Computed values

- WTiSiC3 (space group P3m1), N substituting for C (next to 1 Ti and 3 W), 1 in 12: DFT (PBEsol) density of states within about 0.4 eV of the Fermi level 0.329 states/eV per atom
- hexagonal TiIrGe (space group P-62m, no. 189): MS-PBEl density of states within about 0.4 eV of the Fermi level 0.651 states/eV per atom
- paramontroseite VO2 (space group Pnma), Nb substituting for V, 1 in 8: DFT (PBEsol) density of states within about 0.4 eV of the Fermi level 0.491 states/eV per atom, spin polarisation near the Fermi level 90.85 %, net spin moment of the cell 8 μB, largest spin moment on one atom 1.056 μB
- tetragonal Ta4RhCo (space group P4/mcc, no. 124), Co-site Cu (Cu(Co)), 1 in 4: HSE06 hybrid DFT density of states within about 0.4 eV of the Fermi level 0.608 states/eV per atom
- CaPtGa5 (space group P4/mmm), Al substituting for Ga (12-fold site), 1 in 20: HSE06 hybrid DFT density of states within about 0.4 eV of the Fermi level 0.251 states/eV per atom
- La2Rh3Ge (space group R-3m): r2SCAN+SOC density of states within about 0.4 eV of the Fermi level 0.497 states/eV per atom
- L12 TaCo3, Ta-site As (As(Ta)), 1 in 8: DFT (PBEsol) density of states within about 0.4 eV of the Fermi level 1.121 states/eV per atom
- trigonal Sr3PtGa3Ge2 (space group P31m, no. 157), neutral Ge-site vacancy (V(Ge)), 27-atom cell: HSE06 hybrid DFT density of states within about 0.4 eV of the Fermi level 0.301 states/eV per atom
- hexagonal Au5Al (space group P-62m, no. 189), neutral H at an interstitial site (H(i)), 36-atom cell: DFT-LDA density of states within about 0.4 eV of the Fermi level 0.279 states/eV per atom
- MgLaZnIn2 (space group I-4m2), Si substituting for In, 1 in 10: HSE12s density of states within about 0.4 eV of the Fermi level 0.274 states/eV per atom
- La5Pt2Sn (space group Fmmm): rev-vdW-DF2 density of states within about 0.4 eV of the Fermi level 1.054 states/eV per atom
- trigonal Ba2LaFe3O9 (space group P-3m1, no. 164), neutral O-site vacancy (V(O)) (site 1 of 2), 45-atom cell: r2SCAN meta-GGA density of states within about 0.4 eV of the Fermi level 0.219 states/eV per atom, spin polarisation near the Fermi level -22.54 %, net spin moment of the cell 39.18 μB, largest spin moment on one atom 3.677 μB
- tetragonal PtNiCu2 (space group I4/mmm, no. 139): r2SCAN meta-GGA (remark: doubtful: the cells may be in different spin or electronic states, so their differences needn't come from the stated change) density of states within about 0.4 eV of the Fermi level 1.225 states/eV per atom
- trigonal Ba3SrMg8 (space group P3m1, no. 156): r2SCAN+SOC density of states within about 0.4 eV of the Fermi level 0.752 states/eV per atom
- alpha-Ti (space group P6_3/mmc, no. 194), substitutional Pd dopant (Pd(Ti)), 1 in 36: r2SCAN+rVV10 density of states within about 0.4 eV of the Fermi level 1.144 states/eV per atom
- triclinic GaAl2N2As (space group P1, no. 1), neutral Cu at an interstitial site (Cu(i)), 24-atom cell: HSE06 hybrid DFT density of states within about 0.4 eV of the Fermi level 0.092 states/eV per atom